K5AgS3 [#189] (ε_biax = +0.5% in the (0001) plane) was studied in DFT (PBE) (remark: doubtful), where its orientationally averaged effective hole mass (harmonic average) equals 4.585 m_0. Within r2SCAN+D4, GaB7N8 [Imm2] (at 1 GPa) is found to have an orientationally averaged effective hole mass (harmonic average) of 0.783 m_0. Within PW91, HfZr2O6 [#5] (uniaxial strain ∥ [001]: -3%, transverse dimensions constant) (remark: doubtful) is found to have an orientationally averaged effective hole mass (harmonic average) of 1.995 m_0. An isolated sheet of SiP (ε_biax = -2% in plane) was studied in DFT (PBEsol), where its orientationally averaged effective hole mass (harmonic average) equals 0.340 m_0, its energy relative to the unstrained structure equals 8.226 meV atom⁻¹ and its mean normal membrane stress (tension positive) equals -2.261 N/m. Within DFT (PBEsol), ordered Sn0.75Si0.25C [#215] is found to have an orientationally averaged effective hole mass (harmonic average) of 0.497 m_0. GaBP2 [#115] was studied in DFT (PBEsol) (remark: doubtful: the gap is so narrow that the bands may be inverted), where its orientationally averaged effective hole mass (harmonic average) equals 0.238 m_0. Within DFT (PBE), Cd4PTe2Br [#25] (remark: doubtful: the gap is so narrow that the bands may be inverted) is found to have an orientationally averaged effective hole mass (harmonic average) of 0.329 m_0. Within DFT (PBE), CsCl-type CsI [Pm-3m] is found to have an orientationally averaged effective hole mass (harmonic average) of 1.057 m_0. Within PBE+D3(BJ), ordered Hf0.5Zr0.5S2 [#10] (ε_biax = +1% in the (100) plane) is found to have an orientationally averaged effective hole mass (harmonic average) of 0.655 m_0, an energy relative to the unstrained structure of 2.174 meV atom⁻¹ and an average in-plane stress (tensile positive) of 1.576 GPa. Within BLYP, MgCd2ZnS4 [#156] (-1% [1-100] uniaxial strain) is found to have an orientationally averaged effective hole mass (harmonic average) of 0.503 m_0. RbLuSbI [#160] (at 4 GPa) was studied in r2SCAN meta-GGA, where its orientationally averaged effective hole mass (harmonic average) equals 0.690 m_0. Within DFT-LDA, Sn3Ge5Se7Te [#6] is found to have an orientationally averaged effective hole mass (harmonic average) of 0.275 m_0. GeSi2O6 [#5] (+3% biaxial strain in (001), no Poisson relaxation) was studied in r2SCAN meta-GGA (remark: doubtful), where its orientationally averaged effective hole mass (harmonic average) equals 3.362 m_0. AlTaO4 [Pbcn] (+1% biaxial strain in the (001) plane, other dimensions held) was studied in DFT (PBEsol), where its orientationally averaged effective hole mass (harmonic average) equals 1.469 m_0, its energy relative to the unstrained structure equals 3.224 meV atom⁻¹ and its average in-plane stress (tensile positive) equals 5.580 GPa. rutile SnO2 [P42/mnm] (+1.5% biaxial strain in the (110) plane) was studied in DFT (PBEsol), where its orientationally averaged effective hole mass (harmonic average) equals 1.423 m_0, its energy relative to the unstrained structure equals 7.869 meV atom⁻¹ and its average in-plane stress (tensile positive) equals 7.038 GPa. Within r2SCAN meta-GGA, InGaZnO4 [#160] (ε_biax = +1.5% in the (0001) plane) is found to have an orientationally averaged effective hole mass (harmonic average) of 1.168 m_0. ZrSiO4 [#187] was studied in DFT (PBE) (remark: doubtful), where its orientationally averaged effective hole mass (harmonic average) equals 2.310 m_0. An isolated sheet of GeSe was studied in DFT (PBEsol), where its orientationally averaged effective hole mass (harmonic average) equals 0.119 m_0 and its average in-plane Young's modulus of the sheet equals 45.82 N/m. BeZn4S5 [#119] was studied in vdW-DF-cx, where its orientationally averaged effective hole mass (harmonic average) equals 0.405 m_0. ordered Sn0.5Ge0.5O [#129] (ε_biax = +1.6% in the (001) plane) was studied in r2SCAN+rVV10 (remark: doubtful), where its orientationally averaged effective hole mass (harmonic average) equals 0.870 m_0. Within DFT (PBE), willemite-II Si3N4 (sheared by +1.12% between the [001] and [110] axes) (remark: doubtful) is found to have an orientationally averaged effective hole mass (harmonic average) of 1.324 m_0. Within DFT (PBE), HfSi2O6 [#15] (remark: doubtful) is found to have an orientationally averaged effective hole mass (harmonic average) of 2.721 m_0. Within DFT-LDA, TiRuO3 [#161] (remark: doubtful: the gap is so narrow that the bands may be inverted) is found to have an orientationally averaged effective hole mass (harmonic average) of 0.463 m_0. ordered PbS0.375Se0.625 [#6] (ε_biax = -0.8% in the (001) plane) was studied in mBJ (remark: doubtful), where its orientationally averaged effective hole mass (harmonic average) equals 0.172 m_0.